UI2Cl (space group Cmcm) by r2SCAN+rVV10 => in-plane electron mass 0.55 m_0, density-of-states mass of conduction electrons 0.75 m_0, effective conduction band density of states (300 K) 1.6e+19 cm^-3, energy distance to the next-lowest conduction band with the same spin orientation 0.04 eV, spin splitting between the conduction band edges 0.72 eV, hole effective mass mp* 1.9 m_0
TaPt2Se3 (space group P21/m) by r2SCAN+rVV10 => interband ε2 at 3 eV 12, interband ε2 at 5 eV 7.8
Ag2NiPO4 (space group Pmn21) by DFT-HSE06 => largest absolute integrated magnetization in any Ni atomic sphere 1.65 μ_B
Mg4GeS6 (space group Cc) by DFT-r2SCAN => average Bader volume per Mg atom 6.5 Å3, average Bader volume per Ge atom 11.8 Å3, average Bader volume per S atom 34.2 Å3
V4BC2 (space group Cmcm) by DFT-r2SCAN => plasma frequency ωp 2.59 eV, √⟨v_F²⟩ 2.38 ×10⁵ m/s, resistivity–mean free path product (ρλ) 19.4 ×10⁻¹⁶ Ω m², smallest intraband plasma frequency 2.33 eV, maximum plasma frequency 3.00 eV, resistivity × MFP along the best axis 16.2 ×10⁻¹⁶ Ω m²
V2WIr5 (space group Pbam) by DFT-r2SCAN => D(EF) with spin-orbit interaction 0.60 per eV per atom, atomization energy per atom with SOC 6.54 eV atom⁻¹
CoRu2Ga3 (space group P4/mmm) by DFT-r2SCAN => Re εr at 633 nm wavelength -0.57, ε2 at 633 nm 12
BaCaHgCl6 (space group P-31c) by r2SCAN+rVV10 => average Bader charge of Ba 1.65 e, average Bader charge of Ca 1.60 e, average Bader charge of Hg 0.98 e, average Bader charge of Cl -0.71 e
InGa14Sn (space group Amm2) by DFT-r2SCAN => 4p-projected electron count per Ga site in the occupied bands 1.9, occupied Ga 4p band center relative to the Fermi level -3.91 eV, 5s-projected electron count per Sn site in the occupied bands 1.4, occupied Sn 5s band center relative to the Fermi level -6.72 eV, 5p-projected electron count per Sn site in the occupied bands 2.2, occupied Sn 5p band center relative to the Fermi level -3.32 eV
Ni2CoTe4 (space group Imma) by DFT-r2SCAN => elastic constant C11 143 GPa, elastic constant C12 65.8 GPa, elastic constant C13 54.3 GPa, elastic constant C22 137 GPa, elastic constant C23 62.3 GPa, elastic constant C33 146 GPa
SrY2Se4 (space group Cmcm) by r2SCAN+rVV10 => me* 0.52 m_0
KTlFe2Br8 (space group P-1) by DFT-HSE06 => largest absolute integrated magnetization in any Fe atomic sphere 3.93 μ_B, largest absolute integrated magnetization in any Br atomic sphere 0.14 μ_B
FeNi (space group Pmmn) by DFT-r2SCAN => 3d-projected electron count per Fe site in the occupied bands 6.7, occupied Fe 3d band center relative to the Fermi level -3.00 eV, 3d-projected electron count per Ni site in the occupied bands 8.8, occupied Ni 3d band center relative to the Fermi level -2.30 eV
Cs3Eu(AsO4)2 (space group P21/m) by DFT-r2SCAN => average Bader charge of Cs 0.87 e, average Bader charge of Eu 2.19 e, average Bader charge of As 2.79 e, average Bader charge of O -1.30 e
Sc2CuAg3 (space group P4mm) by DFT-r2SCAN => plasma frequency ωp 4.14 eV, √⟨v_F²⟩ 5.70 ×10⁵ m/s, resistivity–mean free path product (ρλ) 17.1 ×10⁻¹⁶ Ω m², smallest intraband plasma frequency 3.54 eV, maximum plasma frequency 4.41 eV, resistivity × MFP along the best axis 15.3 ×10⁻¹⁶ Ω m²
La3Pd3Al (space group Cmcm) by DFT-r2SCAN => interband ε2 at 0.5 eV 83, interband ε2 at 0.75 eV 59, interband ε2 at 1 eV 49, interband ε2 at 1.25 eV 35, interband ε2 at 1.5 eV 24, interband ε2 at 2 eV 14